Calculated properties

Crystal & Case & Method & Remark & Energy barrier for the molecule to penetrate the adlayer, relative to the gas phase [eV] \\
\hline
Mo(CO)6 adsorbed on Mo(110) precovered with 9.1 CO per nm² & 1.75 nm² cell & RPBE//rev-vdW-DF2 & a rough estimate, and no saddle; the path's top lies elsewhere & 2.70 \\